- hexagonal TaSi2 (tantalum disilicide) in P6222, Zn at an interstitial site (Zn_{i}): PBEsol on r²SCAN geometries (remark: not checked against measurements) heat of solution of Zn from bulk zinc 3.94 eV
- hexagonal TaN (tantalum mononitride) in P-6m2, bound F–vacancy pair, with the vacancy on the N site,, F coordination: 6 Ta + 8 N, vacancy E_f included, F ref.: HF with H2 evolved, N ref.: pure element: RPBE on rescaled r²SCAN geometries (remark: not checked against measurements) E_sol (no ZPE) 5.40 eV, energy of dissolution (r2SCAN ZPVE included) 5.35 eV
- an extra Sc atom in amorphous Al2O3, charge +2, Fermi level at mid-gap, mean over cells' lowest sites: r2SCAN (remark: not checked against measurements; a learned potential made the glass; an electronic state is unsure; charge or spin leaves the guest in some cells) heat of solution relative to bulk Sc -2.26 eV, solution energy relative to a free scandium atom -6.27 eV
- an extra Ru atom in amorphous Si3N4, charge -1, Fermi level at mid-gap, mean over cells' lowest sites: HSE06 on r²SCAN geometries (remark: not checked against measurements; a learned potential made the glass; the guest binds to a flaw of the glass in some cells) solution energy relative to a free ruthenium atom -3.17 eV
- hexagonal MoP (molybdenum monophosphide) in P-6m2, Co at an interstitial site (Co_{i}): optB86b-vdW on r²SCAN geometries (remark: not checked against measurements) heat of solution of Co from bulk cobalt 2.31 eV
- amorphous SiO2 with one OH group to six Si, containing one interstitial Cu atom, +2 charge state, Fermi level at the middle of the gap, averaged over supercells using the most stable site in each: DD-PBE0 on r²SCAN geometries (remark: not checked against measurements; the glass is a bond-switching model) solution energy relative to a free copper atom -1.00 eV
- Ta in Im-3m, Al on Ta's site: optB86b-vdW on r²SCAN geometries (remark: not checked against measurements) heat of solution of Al from bulk aluminum -0.18 eV
- amorphous SiO2 containing one OH for every six silicon atoms (simulated as Si36O75H6), one CH4 molecule, energetically preferred site in one glass model, centered 3.34 Å from the nearest atom of the unperturbed network, closest approach H–H at 2.57 Å: r²SCAN+rVV10 (remark: not checked against measurements; the glass is a bond-switching model) dissolution energy (referenced to the free gas, negative if favorable) -0.35 eV, ZPE correction to the solution energy 0.03 eV
- orthorhombic TiSi2 (titanium disilicide) in Fddd, Au-for-Si substitution (Au_{Si}), chemical-potential range limited by precipitation of the pure elements or by vacancies forming spontaneously, without other compounds as competing phases: RPBE on r²SCAN geometries (remark: not checked against measurements) dissolution energy of Au from bulk Au (Ti-rich) 0.84 eV, dissolution energy of Au from bulk Au (Si-rich) 1.62 eV
- hydrogenated amorphous carbon (a-C:H) with 36% H (modelled as C96H54), one CH4 molecule, at one cell's lowest site, centred 2.8 Å from the nearest atom of the undisturbed glass, closest contact H to H 2.33 Å: r²SCAN on r²SCAN+rVV10 geometries (remark: not checked against measurements; the glass is a bond-switching model) dissolution energy (referenced to the free gas, negative if favorable) -0.13 eV
- CuAl2 in I4/mcm, interstitial H, most stable site, H next to 2 Al, H taken from H2 gas: r2SCAN (remark: not checked against measurements) E_sol (no ZPE) 0.42 eV, ZPE-corrected solution energy 0.46 eV
- orthorhombic NiSi (nickel monosilicide) in Pnma, Na-for-Si substitution (Na_{Si}), chemical-potential range limited by precipitation of the pure elements or by vacancies forming spontaneously, without other compounds as competing phases: optB86b-vdW on r²SCAN geometries (remark: not checked against measurements) dissolution energy of Na from bulk Na (Ni-rich) 1.02 eV, dissolution energy of Na from bulk Na (Si-rich) 2.00 eV